Simulation summary

compound, symmetry, case, method, remark, result
Nb3Mn7FeIn, P3m1, "Sc_Nb (next to 3 In, 12 Mn and 1 Nb), 1/9 substitution", HSE06, "doubtful: the cells may differ in a second way, such as a distortion that only some of them made, so their differences needn't come from the stated change", substitution energy -0.18 eV
gamma-ZrH, -, -, GGA-PBEsol, -, density of states within about 0.4 eV of the Fermi level 0.561 states/eV per atom
ZrTiSnS6, P3m1, "Ta substituting for Ti, 1 in 4", HSE06+D3(BJ), doubtful: it includes the strain energy of another functional's geometry, substitution energy 1.08 eV
V2Ru, -, "slab model of the (0001) surface, slab thickness ca. 13 Å, Miller indices {111} in the underlying cubic lattice, Ta substitution at the outermost V positions", HSE06, -, work function 3.49 eV
Mo3B2, P4/mbm, "Mg_Mo (6-fold site), Mg doping level: 8.33%", r²SCAN, -, lattice constant a 6.010 Å; lattice constant c 3.166 Å; mean distance from the doped site to its 6 nearest neighbours 2.413 Å; change in volume per atom 0.254 %
Cd2Sn3ZnO6, Cm, "Vac_O^{×} (next to 1 Cd, 2 Sn and 1 Zn), 24-atom host supercell", LDA, -, calculated widest gap near the Fermi level 0.704 eV; calculated gap between filled and empty levels 0.704 eV
Pd2Al, Pnma, "(100)-oriented surface, 8.1 Å slab", HISS+SOC, doubtful: it includes the strain energy of another functional's geometry, surface energy 1.68 J/m2
SrPt2ZnGe, I-4m2, -, HSE06, -, calculated band gap 0.00 eV